Simulation summary

At the r2SCAN meta-GGA level, MgRu6P4 (space group P-6m2) shows a phonon energy ħω below which 50% of the resistivity ρ(77 K) arises of 11 meV.
At the r2SCAN meta-GGA level, Pd3Se4 (space group Fd-3m) shows a phonon energy ħω below which 50% of the resistivity ρ(77 K) arises of 10 meV.
At the r2SCAN meta-GGA level, Hf3Ge2 (space group P4/mbm) shows a phonon energy ħω below which 50% of the resistivity ρ(77 K) arises of 12 meV.
At the r2SCAN meta-GGA level, ScCuGa2 (space group Cmcm) shows a phonon energy ħω below which 50% of the resistivity ρ(77 K) arises of 13 meV.
At the r2SCAN meta-GGA level, Sr2Pd3P3 (space group Immm) shows a phonon energy ħω below which 50% of the resistivity ρ(77 K) arises of 9.4 meV.
According to r2SCAN meta-GGA, CaPd5As2 (space group Immm) has a phonon energy ħω below which 50% of the resistivity ρ(77 K) arises of 9.0 meV.
According to r2SCAN meta-GGA, Ta5Si (space group Cmmm) has a phonon energy ħω below which 50% of the resistivity ρ(77 K) arises of 13 meV.
According to r2SCAN meta-GGA, Y8C3NS4 (space group R-3m) has a phonon energy ħω below which 50% of the resistivity ρ(77 K) arises of 18 meV.
According to r2SCAN meta-GGA, ThOs2Si2 (space group I4/mmm) has a phonon energy ħω below which 50% of the resistivity ρ(77 K) arises of 11 meV.
According to r2SCAN meta-GGA, PrSn3 (space group Pm-3m) has a phonon energy ħω below which 50% of the resistivity ρ(77 K) arises of 6.1 meV.
According to r2SCAN meta-GGA, Hf3B4 (space group Immm) has a phonon energy ħω below which 50% of the resistivity ρ(77 K) arises of 19 meV.
According to r2SCAN meta-GGA, HoCo2Si2 (space group I4/mmm) has a phonon energy ħω below which 50% of the resistivity ρ(77 K) arises of 14 meV.
According to PBEsol + spin-orbit coupling, C15 TaV2 (space group Fd-3m) has a phonon energy ħω below which 50% of the resistivity ρ(77 K) arises of 17 meV.
According to r2SCAN meta-GGA, Rh2Al5 (space group P63/mmc) has a phonon energy ħω below which 50% of the resistivity ρ(77 K) arises of 18 meV.
According to r2SCAN meta-GGA, BaPd2P4 (space group I4/mmm) has a phonon energy ħω below which 50% of the resistivity ρ(77 K) arises of 9.2 meV.
At the r2SCAN meta-GGA level, Ta4CoP (space group P4/mcc) shows a phonon energy ħω below which 50% of the resistivity ρ(77 K) arises of 14 meV.